DFT results

Task: estimate the vdW-DF3-opt2 result for orthorhombic BaZn₂O₃ in Cmc2₁, No. 36.
Answer: average volume per atom 15.0 Å3/atom

Task: estimate the r2SCAN result for the (110) surface of inverse Heusler Fe2CoSi in F-43m.
Answer: surface formation energy 2.31 J/m²

Task: estimate the r2SCAN+rVV10 result for monoclinic Ga₂TeS₂(111) surface in Cc, No. 9.
Answer: surface formation energy 0.54 J/m²

Task: estimate the r2SCAN result for hexagonal Zr₂GeTe in P6₃/mmc, No. 194 (nonmagnetic calculation).
Answer: average volume per atom 22.7 Å3/atom

Task: estimate the r2SCAN+D4, with independent particles result for joséite-B (Bi₄Te₂S).
Answer: extinction coefficient κ of the film at a wavelength of 248 nm 2.36 and optical constant n of the film at a wavelength of 248 nm 0.80

Q: What does r2SCAN give for tetragonal Li₄BaPd₂(310) surface in P4₂/mnm, No. 136?
A: The work function Φ is 2.93 eV.

Q: What does HSE06+D3 give for tetragonal MgCd₄S₅ in I4̄, No. 82?
A: The magnetic moment per atom is 0.00 μB per atom.

Q: What does r2SCAN+rVV10 give for Hg2Zn2Te3S in C2?
A: The r2SCAN-BTE κ_l ∥ a at 300 K is 0.69 W/m-K, the lattice thermal cond. κ_latt ∥ b (T = 300 K, r2SCAN, Boltzmann eq.) is 0.60 W/m-K, the κ_L,c(300 K) from DFT (r2SCAN) + phonon BTE is 0.79 W/m-K, the mean free path above which phonons carry half of the heat at 300 K (Boltzmann transport, r²SCAN) is 10.5 nm, the lattice contribution to the thermal conductivity at 300 K (directional average, single isotope per element, r2SCAN + BTE) is 0.68 W/m-K and the four-phonon scattering fraction for heat-carrying modes at 300 K from the Boltzmann transport equation with r2SCAN is 31.0 %.

Q: What does r2SCAN+rVV10 give for monoclinic Hf₃ZrN in Cm, No. 8?
A: The formation energy from the elements is -0.84 eV per atom.

Task: estimate the r2SCANh result for orthorhombic CaBiTaO₅ in Pbca, No. 61 (remark: without LO-TO splitting).
Answer: highest Γ-point phonon frequency 826 1/cm

Q: What does r2SCAN give for monoclinic Ni₆Zn₅Al in P2/m, No. 10?
A: The density is 8.43 g/cm^3, the ΔE vs. competing phases is -1 meV atom⁻¹, the E_coh is 3.55 eV per atom and the DOS at the Fermi level is 0.29 per eV per atom.

Task: estimate the r2SCAN+rVV10 result for the (210) surface of MoCr2 in Fd-3m (no spin).
Answer: work function Φ 4.31 eV

Q: What does r2SCAN give for tetragonal V₃P in P4₂/n, No. 86?
A: The average volume per atom is 12.7 Å3/atom.

Q: What does r2SCAN+rVV10 give for beta-Zr₂N₂S(101̄0) surface?
A: The surface formation energy is 1.48 J/m².

Q: What does r2SCAN give for rhombohedral FeRh₅Ga₄ in R3̄m, No. 166?
A: The maximum on-site magnetic moment is 3.39 μ_B, the μ_0M_s is 0.00 T, the Fermi-level spin polarization magnitude is 0.00 % and the E(lowest non-FM order) − E(FM) is -6 meV per magnetic atom.

Task: estimate the r2SCAN result for the (100) surface of YPtGa5 in P4/mmm.
Answer: surface formation energy 0.91 J/m²